When NaAc₂OsSe₆ (Fm3̄m) is calculated with PET-OMat-S (machine-learned potential), the lowest optical phonon at the zone centre (negative if imaginary) is -91.85 cm⁻¹.
We ran MACE-MPA-0 (machine-learned potential) on V₂TaGe₆ (C222) and found that its lowest optical phonon at the zone centre (negative if imaginary) is 102.7 cm⁻¹.
When Zr₅WZn₂ (I4/mmm) is calculated with PET-OMAD-S (machine-learned potential), the lowest optical phonon at the zone centre (negative if imaginary) is 77.43 cm⁻¹.
We ran PET-OMat-S (machine-learned potential) on TaCu₅ (P6̄2m) and found that its lowest optical phonon at the zone centre (negative if imaginary) is 98.88 cm⁻¹.
When ScMnCu₂ (P4/mmm) is calculated with MACE-MPA-0 (machine-learned potential) (remark: doubtful: it relaxed to a cell whose proportions differ from the given one's by over 8%), the lowest optical phonon at the zone centre (negative if imaginary) is 74.13 cm⁻¹.
When Ca₃As₂ (P6₃/mmc) is calculated with DFT-PBEsol, the lowest optical phonon at the zone centre (negative if imaginary) is 10.75 cm⁻¹, the mean electronic relative permittivity is 6.645, the onset of strong absorption (10 per μm) is 2.123 eV, the reflectance at 589 nm is 31.86 %, the refractive index at 589 nm is 3.533 and the extinction coefficient at 589 nm is 0.437.
When BaSiP₂O₈ (C2/m) is calculated with MACE-MPA-0 (machine-learned potential), the lowest optical phonon at the zone centre (negative if imaginary) is 69.77 cm⁻¹.
We ran MACE-MPA-0 (machine-learned potential) on Ru7Ga3 (C2/m) and found that its lowest optical phonon at the zone centre (negative if imaginary) is -83.33 cm⁻¹.
When In₂SeS (P3̄m1) is calculated with DFT (LDA), the lowest optical phonon at the zone centre (negative if imaginary) is 20.33 cm⁻¹.
When Cs3MoO8 (I-42m) is calculated with PET-OMat-S (machine-learned potential), the lowest optical phonon at the zone centre (negative if imaginary) is 45.22 cm⁻¹.
When Mn₃Ni₇ (C2/m) is calculated with DFT-PBEsol (remark: not the ground state), the lowest optical phonon at the zone centre (negative if imaginary) is 125.6 cm⁻¹.
We ran DFT-PBEsol on NaBaZrNbO6 (F-43m) and found that its lowest optical phonon at the zone centre (negative if imaginary) is -60.18 cm⁻¹, its mean electronic relative permittivity is 5.256, its long-wavelength refractive index (mean over directions) is 2.293 and its birefringence (extraordinary less ordinary index) is 0.000.
When GeBi₂Se₂Te₂ (R3̄m) is calculated with DFT-PBEsol, the lowest optical phonon at the zone centre (negative if imaginary) is 30.93 cm⁻¹.
We ran DFT-PBEsol on MoCo6Ti5 (Cmmm) and found that its lowest optical phonon at the zone centre (negative if imaginary) is 94.41 cm⁻¹.
When PdCu₂Li₂ (R3̄m) is calculated with DFT-PBEsol, the lowest optical phonon at the zone centre (negative if imaginary) is 109.4 cm⁻¹.
When Y2RuPt3Si4 (P-4m2) is calculated with DFT-PBEsol, the lowest optical phonon at the zone centre (negative if imaginary) is 72.03 cm⁻¹.